First-principles data

According to r²SCAN, the (331) surface of fluorite-type CoSi2 (Fm-3m) (no spin) has a work function of 5.0 eV. When CoSi2 (Fm-3m) is measured, the work function is 4.55 eV (polycrystal).
According to rev-vdW-DF2, a (001)-oriented tetragonal Ta$_5$S$_2$ surface (I4/mmm) has a work function of 4.2 eV.
At the r²SCAN level, a (11$\bar{2}$0)-oriented trigonal Ti$_3$MoIr$_2$ surface (P$\bar{3}$m1) shows a work function of 4.6 eV.
At the r²SCAN level, the (114) surface of Ni3Pt4Al (I4/mmm) shows a work function of 5.0 eV.
According to r2SCAN+rVV10, a (111)-oriented tetragonal NbZn$_2$Ga surface (P4/mmm) has a work function of 4.7 eV.
At the r²SCAN level, a (011)-oriented orthorhombic La$_3$Mg$_4$Rh$_4$ surface (Immm) shows a work function of 2.9 eV.
At the r2SCAN+rVV10 level, the (110) surface of Sm3Au3Sb4 (I-43d) shows a work function of 4.5 eV.
According to r²SCAN, a (100)-oriented cubic ZrWTc$_2$ surface (Fm$\bar{3}$m) has a work function of 3.5 eV.